Compound	Space group	Case	Functional	Remark	Highest zone-center phonon frequency [cm⁻¹]
Ir₇Ti	Fm3̄m	(001) in-plane biaxial strain of +2%	GFN1-xTB (tight binding)	without LO-TO splitting	168
PbSSe₂TeZn₃	Cm	in the unit cell of CdZn₃Se₂STe	r²SCAN	without LO-TO splitting	284
AsGd₂N	P4/mmm	-	r²SCAN	without LO-TO splitting	240
Cu2P	Fm-3m	-	LDA	without LO-TO splitting	302
F₆MnTi	Fm3̄m	-	r²SCAN	without LO-TO splitting	640
Rh₂SiZn	P4/mmm	-	GGA-PBEsol	without LO-TO splitting	380
Lu₂O₅Zr	C2/c	-	HSE	without LO-TO splitting	713
Ga2AsSb	Pmm2	-	PET-OMAD-S (machine-learned potential)	without LO-TO splitting	248
CdZn4Se4Te	Imm2	-	Stillinger-Weber (force field)	without LO-TO splitting	328
YHBr2	P63/mmc	+2.4% biaxial strain in the (0001) plane, other dimensions held	PET-MAD-S 1.6+D3(BJ) (machine-learned potential)	without LO-TO splitting	1034
Cu₃Mo₃Rh₂	Amm2	-	GGA-PBEsol	without LO-TO splitting	247
CGe₂Si₇	R3m	-	PET-OMat-S (machine-learned potential)	without LO-TO splitting	729
Ba₃S₂Te	P3̄m1	in the unit cell of Pb₃S₂Te	GGA-PBEsol	without LO-TO splitting	266
4H-Ag	P63/mmc	-	EAM (force field)	without LO-TO splitting	171
CoFe₂NiPt₂	P4mm	-	EAM (force field)	without LO-TO splitting	292
RhSn₂	Fm3̄m	(001) in-plane biaxial strain of +2%	N12	without LO-TO splitting	157